First-principles data

PaOTeI (R3m, rhombohedral) was studied in r2SCAN+rVV10, where its formation energy per atom equals -2.06 eV per atom.

Ba8SrCa3W4O24 (P-1, triclinic) was studied in r2SCAN, where its cell volume per atom equals 15.1 Å^3/atom.